Compound & Symmetry & Case & Functional & Remark & Result \\
\hline
hexagonal In3Y5Ca & P6_3/mcm & - & r2SCAN meta-GGA & the magnetic order is undecided & net magnetic moment μ 0.2 μ_B/atom \\
trigonal Al2Cu4Ti3 & P-3m1 & (11-20)-oriented surface & r2SCAN meta-GGA & - & surface energy γ 1.9 J m-2 \\
tetragonal Ta5Se2 & I4/mmm & (001)-oriented surface & r²SCAN+rVV10 & - & surface energy γ 0.3 J m-2 \\
orthorhombic silicon(II) sulfide & Pnma & - & r²SCAN+D4 & - & net magnetic moment μ 0.0 μ_B/atom \\